Simulation summary

tetragonal Ca2TiVO6 (P4/mmm), lattice parameters set to Sr2TiVO6 values / r2SCAN / average nearest-neighbor distance ⟨dNN⟩ 2.094 Å / Ca-site bond length averaged over the 12 nearest neighbours 2.744 Å
Li2SrTaNbO7 (Cmmm) / revPBE (remark: doubtful: it includes the strain energy of another functional's geometry) / enthalpy of formation -2.60 eV/atom